We ran r²SCAN+rVV10 on a (010) slab of potassium tetrafluoromanganate(III) (P2$_{1}$/c) (11.5 Å thick layer) and found that its net magnetic moment μ is 0.7 μB/atom. When the (11-20) surface of CoPt2Pd (R-3m) (4.1 Å film) is calculated with PBEsol+SOC, the net magnetic moment μ is 0.8 μB/atom. We ran DFT (PBEsol) on Sr$_{3}$IrO$_{6}$ (C2/m) and found that its net magnetic moment μ is 0.3 μB/atom. We ran DFT (PBEsol) on the (110) surface of Fe5PtPdNi3 (P4mm) (5.5 Å film) and found that its net magnetic moment μ is 1.8 μB/atom. We ran LDA+U on americium trichloride(0001) (P6$_{3}$/m) (6.2 Å thick layer) and found that its net magnetic moment μ is 1.5 μB/atom. We ran r2SCAN meta-GGA on KSmS$_{2}$ (R$\bar{3}$m) and found that its net magnetic moment μ is 1.2 μB/atom. We ran HSE06 hybrid DFT on Fe$_{3}$InPb$_{2}$ (Cmmm) and found that its net magnetic moment μ is 1.4 μB/atom. We ran HSE06 hybrid DFT on the (001) surface of CrAsSe (P213) (12.1 Å film) and found that its net magnetic moment μ is 1.0 μB/atom. We ran HSEsol on gadolinium orthoniobate(110) (C2/c) (14.4 Å thick layer) and found that its net magnetic moment μ is 1.2 μB/atom. When neodymium(III) arsenate(001) (I4$_{1}$/a) (5.7 Å thick layer) is calculated with HSE06 hybrid DFT, the net magnetic moment μ is 0.5 μB/atom. We ran BEEF-vdW on the (10-11) surface of Nb6Mn7 (R-3m) (8.2 Å film) and found that its net magnetic moment μ is 0.4 μB/atom. When EuCuGa$_{3}$(100) (I4mm) (6.3 Å thick layer) is calculated with HSE06 hybrid DFT (remark: not the ground state), the net magnetic moment μ is 1.4 μB/atom. We ran DFT-LDA on TiV$_{3}$Mo$_{8}$ (P$\bar{4}$m2) and found that its net magnetic moment μ is 0.1 μB/atom. When Pt$_{4}$NiAu (P4/mmm) is calculated with r2SCAN meta-GGA (remark: doubtful), the net magnetic moment μ is 0.4 μB/atom. We ran DFT (PBEsol) on CdNiF$_{4}$ (Cmmm) and found that its net magnetic moment μ is 0.3 μB/atom. We ran LDA+U on the (11-20) surface of KUF6 (R-3) (11.5 Å film) and found that its net magnetic moment μ is 0.1 μB/atom. We ran DFT (PBEsol) on Pt$_{5}$Ni(010) (Cmmm) (5.8 Å thick layer) and found that its net magnetic moment μ is 0.3 μB/atom. We ran HISS on TmZnSn2 (P4/nmm) and found that its net magnetic moment μ is 0.3 μB/atom. We ran GAM on BaFe2H6 (P6/mmm) and found that its net magnetic moment μ is 0.6 μB/atom. When the (110) surface of Zr3Fe2Ir (P4/mmm) (9.0 Å film) is calculated with DFT (PBEsol), the net magnetic moment μ is 0.0 μB/atom. When TiNb$_{2}$Mn$_{3}$ (P4/mmm) is calculated with DFT-LDA (remark: doubtful), the net magnetic moment μ is 0.0 μB/atom. When MnNi$_{2}$ (I4$_{1}$/amd) is calculated with DFT (PBEsol), the net magnetic moment μ is 1.4 μB/atom. When the (10-10) surface of Hf2CrB6 (P6/mmm) (13.8 Å film) is calculated with DFT (PBEsol), the net magnetic moment μ is 0.1 μB/atom. When MnFeCo$_{2}$Ni$_{6}$ (P2$_{1}$/m) is calculated with r2SCAN meta-GGA, the net magnetic moment μ is 1.5 μB/atom.